First-principles data

* Li<sub>2</sub>NaPb (space group Fm-3m, cubic): MACE-MPA-0 (machine-learned potential) bulk modulus B<sub>0</sub> 29 GPa